DFT results

GaN (gallium mononitride), zinc-aluminum pair (ZnGa–AlGa), overall spin moment 1 μB when the defect charge is 0, 0 μB when it is -1 | DD-r²SCAN (remark: such barriers missed their lab check, and real ones can be far lower) | classical capture barrier from the configuration-coordinate curves (electron capture at charge 0): 1.42 eV
3C-carborundum [F-43m], cobalt-on-silicon substitution (CoSi), μ_tot(q = 0) = 3 μB, μ_tot(q = -1) = 4 μB, q = 0 in a metastable atomic configuration | DD-r²SCAN (remark: the spin is unsure; from an extrapolated curve; such barriers missed their lab check, and real ones can be far lower) | classical capture barrier from the configuration-coordinate curves (hole capture at charge -1): 0.78 eV